Simulation summary

r²SCAN+rVV10 predicts that 180° domain wall on (010) in ferroelectric orthorhombic Pca2_1 Hf0.5Zr0.5O2 with W substituted for Hf at the wall (tetragonal distortion pattern retained, polar layers in registry, alternating (001) cation planes, q = +2, defect at fractional coordinates (0, 0, 0) of the nonpolar parent, 53 Å² of wall per defect) has a distance from W to its nearest bonded neighbour at the lowest-energy domain-wall site of 1.83 Å, a Bader charge on W at the lowest-energy domain-wall site of 3.16 e, a minimum W bond length in the lower-energy domain of 1.82 Å and a Bader charge on W in the energetically favored domain of 3.15 e.